DFT results

| compound | symmetry | case | method | remark | result |
|---|---|---|---|---|---|
| NH2-terminated α-cristobalite SiO2(101) (4.9 NH2/nm²) | - | C atom (in C9H24HfN3; bonded to 2 H, N and C; one of 3 alike) of the adsorbed product of the step N-H* + Hf(NEtMe)4 → N-Hf(NEtMe)3* + HNEtMe, θ = 0.61 nm⁻² | r2SCAN+rVV10 | one of several forms of this termination; the surface is metastable, as it has a lower form; the product may have lower forms | d_C-H 1.10 Å; d_C-N 1.46 Å; internuclear distance of the carbon-carbon bond 1.52 Å; z coordinate relative to the highest non-hydrogen atom of the slab without adsorbate 2.3 Å |
| V_Si defect in the near-interface region of SiO2-on-Si0.75Ge0.25(001) with Si0.75Ge0.25 pseudomorphically strained to Si | - | 3.3 Å into the Si0.75Ge0.25 from interface 2, at a site bonded to 1 Ge + 3 Si, Fermi level at the VBM of Si0.75Ge0.25, against Si | hybrid DFT (HSE06) | one site in one model; the defect moves or rebonds away from this site; not checked against measurements | formation energy, charge state -1 3.05 eV |
| gas-phase conversion of SiH2Cl2 to SiHCl2N(CH3)2 via protonolysis by HN(CH3)2 with release of H2 | - | - | transition-state theory with Eckart tunneling on ωB97M-V//ωB97X-D3(BJ) | this method missed its lab check on rates | log10 of the high-pressure-limit rate constant (cm³ molecule⁻¹ s⁻¹) at 100 °C -30.1; log10 of the high-pressure-limit rate constant (cm³ molecule⁻¹ s⁻¹) at 200 °C -27.0; log10 of the high-pressure-limit rate constant (cm³ molecule⁻¹ s⁻¹) at 300 °C -24.9; log10 of the high-pressure-limit rate constant (cm³ molecule⁻¹ s⁻¹) at 400 °C -23.3 |
| dissociation of adsorbed HCl into adsorbed Cl and H on Rh(111) with 7.9 preadsorbed CO per nm² | - | in-plane cell area 1.01 nm² | rev-vdW-DF2 | not checked against measurements | reaction energy with each species adsorbed separately -0.74 eV |
| wurtzite AlN | P63mc | As on Al's site, charge -2, As relaxed off the site | DFT (PBEsol) | from a small supercell, whose images affect the defect strongly | on-site force constant of As along the softest direction 12.1 eV/Å²; middle eigenvalue of the on-site force-constant matrix of As 12.5 eV/Å²; on-site force constant of As along the stiffest direction 13.4 eV/Å² |
| wurtzite BeO | - | P at the O position (P_O), charge-neutral paramagnetic centers with 1 unpaired electron, N_def = 1×10^20 cm^-3 | r2SCAN + T-matrix and Boltzmann transport | this method missed its lab check; leaves out scattering by the defect's spin or reorientation; the change in the bonds probably reaches beyond the atoms calculated | lattice thermal conductivity perpendicular to the c axis at 300 K 121 W/(m K); lattice contribution to the thermal conductivity in the c direction at 300 K 142 W/(m K) |
| (110)-oriented silicon in which every top surface atom carries one H atom | - | etch step (*Si)(*SiH)SiF2 → the surface without it + SiF2(g) (SiF2 leaving; once the site has reacted with 1 HF), simulation cell of 1.25 nm² | r2SCAN+rVV10 | - | zero-point correction to the activation barrier -0.05 eV; zero-point correction to the reaction energy (to the separated products) -0.09 eV |
| SiBr2* on Si-terminated NbSi2(10-12) | - | - | r2SCAN+rVV10//rev-vdW-DF2 | the same calculation in rev-vdW-DF2 missed its lab check on binding energies | Gibbs free energy change on adsorption (harmonic) at 200 °C and 10 Pa -1.05 eV; Gibbs free energy change on adsorption (harmonic) at 300 °C and 10 Pa -0.79 eV; Gibbs free energy change on adsorption (harmonic) at 400 °C and 10 Pa -0.53 eV |
| clean Co(0001) surface | - | surface Co atom (bonded to 9 Co, and to C of the adsorbate; 0.1 Å above the adsorbate-free surface's top heavy atom; one of 5 alike) beside the adsorbed product of the step Ru(dmbd)(CO)3 → Ru(dmbd)(CO)2* + CO* (dmbd = 2,3-dimethylbutadiene), θ = 1.19 nm⁻² | r2SCAN ΔSCF on r2SCAN+rVV10 geometries | its lab check passed, but had no case like this; its calibration, in a metal, may not carry over; the product may have lower forms; about the mean of a spin-split line | Co 2p3/2 binding energy (referenced to the Fermi level, calibrated to one measured line) 778.31 eV |
| initially bare InP(110), after adsorbing 6.1 HBr per nm² | - | reaction HBr(g) → HBr(surface, split or whole), 1.47 nm² cell | rev-vdW-DF2//r2SCAN+rVV10 | r2SCAN+rVV10 missed its lab check on metals; a rebuilt layer, which a real surface needn't reach | mean energy of reaction for building up this coverage from zero -1.34 eV; mean energy of reaction for raising the coverage from 4.1 per nm² to this value -0.59 eV |
| the aqueous oxidation of the Si-Si bond of SiH(SiH3)F-SiH3 (a cluster model of silicon) by H2O2 | - | 3 further explicit waters, etchant at 1 mol/L, multistep oxidation | DLPNO-CCSD(T)/CBS//B3LYP-D4 plus ωB97M-V/SMD solvation | this method missed its lab check; the change with temperature is unreliable | log10 of the reaction rate per bond in 1/s from the Eyring equation at 80 °C with 1 M etchant -0.6 |
| gas-phase reaction Si2H6 → 2 SiH3 | - | - | a collision-limit estimate on ωB97M-V//PBE0-D3(BJ) with Lindemann falloff | not checked against measurements | decadic logarithm of the maximum rate coefficient in s⁻¹ at 300 °C in 100 Pa of N2 -11.8 |